formula  space group  system  method  formation energy without structural relaxation [eV]  total moment difference (final − initial) [μB]
FeGa5  I4/mcm  neutral Fe vacancy, Fe-rich  r2SCAN  1.20  -2.3